{"formula": "β-gallium oxide", "case": "sulfur atom occupying an oxygen lattice site adjacent to an iron atom occupying a gallium lattice site, charge 0, spin 5/2, on the O site with 3 Ga at a mean 1.91 Å and the Ga site with 6 O at a mean 2.00 Å, about C1 symmetry, nucleus: O with 3 Ga at 1.88 to 2.10 Å and 1 Fe at 2.10 Å, 2.1 Å from the atom with the most spin", "xc": "HSE", "net p-electron spin within the atom's projector augmented-wave sphere [electrons]": 0.069}
{"formula": "wurtzite GaN", "sg": "P63mc", "case": "P on N's site next to P on N's site, charge +1, spin 1/2, about Cs symmetry, nucleus: N with 4 Ga at 1.92 to 1.96 Å, 3.3 Å from the atom with the most spin, mean of 2 alike", "xc": "HSE", "remark": "this charge is never the stable one", "net p-electron spin within the atom's projector augmented-wave sphere [electrons]": 0.041}
{"formula": "α-quartz silica", "sg": "P3221, trigonal", "case": "sulfur atom occupying an oxygen lattice site adjacent to a fluorine atom occupying an oxygen lattice site, charge 0, spin 1/2, about C1 symmetry, nucleus: O with 2 Si at 1.62 Å, 3.3 Å from the atom with the most spin", "xc": "HSE", "remark": "this charge is never the stable one", "net p-electron spin within the atom's projector augmented-wave sphere [electrons]": 0.004}
{"formula": "alpha-quartz GeO2", "sg": "P3121", "case": "Y on Ge's site, charge +2, spin 3/2, about C1 symmetry, nucleus: O with 2 Ge at 1.75 Å, 5.13 Å from the atom with the most spin", "xc": "HSE", "remark": "a lower, rearranged state exists; a state with opposed spins is lower; the ground state is unsure", "net p-electron spin within the atom's projector augmented-wave sphere [electrons]": 0.036}
{"formula": "2H-aluminum nitride", "case": "vacancy on the nitrogen sublattice adjacent to a gallium atom occupying an aluminum lattice site, charge +2, spin 1/2, about Cs symmetry, nucleus: N with 3 Al at 1.88 to 1.91 Å and 1 Ga at 1.90 Å, 1.9 Å from the atom with the most spin", "xc": "HSE", "net p-electron spin within the atom's projector augmented-wave sphere [electrons]": 0.032}
{"formula": "monoclinic zirconia", "case": "titanium atom occupying a zirconium lattice site adjacent to a gallium atom occupying a zirconium lattice site, charge 0, spin 1/2, about C1 symmetry, nucleus: O with 3 Zr at 2.05 to 2.15 Å, 2.66 Å from the atom with the most spin", "xc": "HSE", "remark": "a lower, rearranged state exists", "net p-electron spin within the atom's projector augmented-wave sphere [electrons]": 0.020}
{"formula": "h-BN", "sg": "P63/mmc", "case": "Al on B's site next to Be on B's site, at the measured lattice, charge +1, spin 1, about C1 symmetry, nucleus: N with 1 B at 1.42 Å, 1 Be at 1.58 Å and 1 Al at 1.79 Å, with the most spin", "xc": "HSE", "net p-electron spin within the atom's projector augmented-wave sphere [electrons]": 0.480}
{"formula": "o-hafnium oxide", "sg": "Pca21, orthorhombic", "case": "tantalum atom occupying a hafnium lattice site adjacent to a magnesium atom occupying a hafnium lattice site, charge 0, spin 1/2, about C1 symmetry, nucleus: O with 3 Hf at 2.05 to 2.15 Å, 2.76 Å from the atom with the most spin", "xc": "HSE", "remark": "this charge is never the stable one; the electron may be partly the host's own", "net p-electron spin within the atom's projector augmented-wave sphere [electrons]": 0.021}
{"formula": "HfZrO4", "sg": "Pc", "case": "Al on Zr's site next to N on O's site, polar orthorhombic phase, Hf and Zr in alternate (001) planes, charge +1, spin 1/2, on the O site with 1 Hf and 2 Zr at a mean 2.11 Å, about C1 symmetry, nucleus: N with 1 O at 1.41 Å, 1 Al at 1.93 Å and 1 Hf at 2.34 Å, part of the defect and with the most spin", "xc": "HSE", "net p-electron spin within the atom's projector augmented-wave sphere [electrons]": 0.549}
{"formula": "α-Al2O3", "sg": "R-3c", "case": "Ca on Al's site next to a vacancy of Al, charge -3, spin 1/2, about C1 symmetry, nucleus: O with 2 Al at 1.79 to 1.83 Å and 1 Ca at 2.07 Å, with the most spin", "xc": "HSE", "net p-electron spin within the atom's projector augmented-wave sphere [electrons]": 0.560}
{"formula": "hexagonal La2O3", "sg": "P-3m1", "case": "Co on La's site, charge -2, spin 1, about C1 symmetry, nucleus: O with 1 Co at 2.29 Å and 5 La at 2.54 to 2.84 Å, 2.29 Å from the atom with the most spin", "xc": "HSE", "net p-electron spin within the atom's projector augmented-wave sphere [electrons]": 0.026}
{"formula": "tetragonal strontium titanate", "case": "gold atom occupying a titanium lattice site, charge -2, spin 1/2, about C1 symmetry, nucleus: O with 1 Ti at 1.84 Å, 1 Au at 2.10 Å and 4 Sr at 2.59 to 2.97 Å, 2.1 Å from the atom with the most spin, mean of 4 alike", "xc": "HSE", "remark": "this charge is never the stable one; some of the distortion may be the host's own", "net p-electron spin within the atom's projector augmented-wave sphere [electrons]": 0.071}
{"formula": "cubic yttrium oxide", "sg": "Ia-3, cubic", "case": "interstitial oxygen adjacent to an aluminum atom occupying an yttrium lattice site, charge +1, spin 1/2, on the Y site with 6 O at a mean 2.28 Å, about C1 symmetry, nucleus: O with 1 O at 1.44 Å, 1 Al at 1.92 Å and 2 Y at 2.51 to 2.67 Å, part of the defect, 2.52 Å from the atom with the most spin", "xc": "HSE", "remark": "this charge is never the stable one", "net p-electron spin within the atom's projector augmented-wave sphere [electrons]": 0.109}
{"formula": "ZrSiO4", "sg": "I41/amd", "case": "N on O's site next to N on O's site, charge +1, spin 1/2, about C1 symmetry, nucleus: N with 1 N at 1.36 Å, 1 Si at 1.78 Å and 1 Zr at 2.16 Å, part of the defect and with the most spin", "xc": "HSE", "remark": "a lower, rearranged state exists", "net p-electron spin within the atom's projector augmented-wave sphere [electrons]": 0.392}
{"formula": "rutile tin dioxide", "sg": "P42/mnm, tetragonal", "case": "zinc atom occupying a tin lattice site, charge +2, spin 2, about C2v symmetry, nucleus: O with 1 Zn at 2.08 Å and 2 Sn at 2.19 Å, 2.9 Å from the atom with the most spin, mean of 2 alike", "xc": "HSE", "remark": "a lower, rearranged state exists", "net p-electron spin within the atom's projector augmented-wave sphere [electrons]": 0.722}
{"formula": "B1 magnesium oxide", "case": "vacancy on the magnesium sublattice adjacent to a sodium atom occupying a magnesium lattice site, charge 0, spin 3/2, about Cs symmetry, nucleus: O with 6 Mg at 2.09 to 2.16 Å, 2.77 Å from the atom with the most spin", "xc": "HSE", "net p-electron spin within the atom's projector augmented-wave sphere [electrons]": 0.067}
{"formula": "wurtzite zinc oxide", "sg": "P63mc, hexagonal", "case": "sodium atom occupying a zinc lattice site adjacent to a nitrogen atom occupying an oxygen lattice site, charge +2, spin 1, about C1 symmetry, nucleus: O with 4 Zn at 1.93 to 1.98 Å, 3.15 Å from the atom with the most spin", "xc": "HSE", "net p-electron spin within the atom's projector augmented-wave sphere [electrons]": 0.012}
{"formula": "sinoite (disilicon dinitride oxide)", "case": "aluminum atom occupying a silicon lattice site adjacent to an aluminum atom occupying a silicon lattice site, charge 0, spin 1, about C1 symmetry, nucleus: O with 2 Si at 1.61 to 1.64 Å, 4.54 Å from the atom with the most spin", "xc": "HSE", "net p-electron spin within the atom's projector augmented-wave sphere [electrons]": 0.021}